1. HBr on the clean rutile GeO₂(110) surface, coverage 0.93 per nm², reacted: split into Br (on Ge) and H (on O), 1 Br-H bond opened: r²SCAN+rVV10 d_min(Br_ads-Ge_surf) 2.40 Å, d_min(H_ads-O_surf) 0.99 Å, shortest hydrogen bond donated by surface O-H groups, H···Br distance 2.30 Å